DFT results

Q: What does HSE06 hybrid DFT give for monoclinic As2O8SrZn2 (P21/c)?
A: The calculated band gap is 5.08 eV.

Q: What does HSE06 hybrid DFT give for Ba8Pt4Sc3O18 (Pm-3m)?
A: The calculated band gap is 0.00 eV.

Q: What does HSE06 hybrid DFT give for monoclinic Bi2IInS4 (C2/m)?
A: The calculated band gap is 2.04 eV.

Q: What does HSE06 hybrid DFT give for Cs3AgS2 (R-3c)?
A: The calculated band gap is 3.11 eV.

Q: What does HSE06 hybrid DFT give for orthorhombic Al2Mg5Sb6 (Pbam)?
A: The calculated band gap is 0.00 eV.

Q: What does r2SCAN meta-GGA give for orthorhombic Ga4Rh5V (Cmmm)?
A: The calculated band gap is 0.00 eV.

Task: estimate the HSE06 hybrid DFT result for monoclinic Bi2CuO6Ti (P21/c).
Answer: calculated band gap 2.93 eV

Q: What does HSE06 hybrid DFT give for monoclinic Br3Cl3TlW (Cm)?
A: The calculated band gap is 0.97 eV.

Task: estimate the HSE06 hybrid DFT result for trigonal NpO6SrY (P-31c).
Answer: calculated band gap 3.22 eV

Q: What does HSE06 hybrid DFT give for monoclinic Br8InPb2Pu (P2/m)?
A: The calculated band gap is 2.14 eV.

Q: What does r2SCAN meta-GGA give for monoclinic Ca2Pd6Sb (C2/m)?
A: The calculated band gap is 0.00 eV.

Task: estimate the HSE06 hybrid DFT result for cubic BiK4O12Ta3 (Im-3m).
Answer: calculated band gap 2.31 eV